Simulation summary

* IrNi3Sn4 in R3m: DFT (LDA) atomic volume 16.4 Å³/atom
* Sb2SeTe2, two-dimensional structure, +2.4% in-plane biaxial strain: PET-MAD-S 1.6 (machine-learned potential) ΔE vs. the undeformed cell 7.818 meV/atom, mean in-plane 2D stress (positive = tensile) 1.607 N/m
* PdNi in Pmmn: EAM (force field) isotropic shear modulus μ (Hill approximation) 43.72 GPa, Young's modulus (Voigt–Reuss–Hill average) 120.1 GPa, Poisson's ratio (Voigt–Reuss–Hill average) 0.373, longitudinal sound velocity vl (polycrystalline) 4.551 km s⁻¹, polycrystalline transverse sound velocity 2.047 km s⁻¹, Debye temperature from elastic constants 291.3 K
* Ba3ZrTi2O9 in P4/mmm: DFT (LDA) electron effective mass 0.60 mₑ
* Ge3C in P-6m2: PET-OMat-S (machine-learned potential) C44 38.80 GPa
* ZrMoN2 in R-3m: DFT-PBE atomic volume 11.1 Å³/atom
* TaNbCN in P-6: DFT-PBEsol DOS within ~0.4 eV of EF 0.405 states/eV per atom
* NaY3S3TeSe in P-6: revPBE hole effective mass (harmonic mean over directions) 0.792 mₑ